formula; symmetry; system; method; total magnetic moment per cell [Bohr magnetons]; largest local spin magnetic moment μ_spin [Bohr magnetons]
monoclinic LaAuO3; P21/m; Co-on-Au substitution (Co_Au), on 1 of 6 sublattice sites; r²SCAN+rVV10; 2; 1.732
monoclinic SiO2; C2/m; H-on-O substitution (H_O) (site 4 of 8), on 1 of 24 sublattice sites; optB88-vdW; 1; 0.311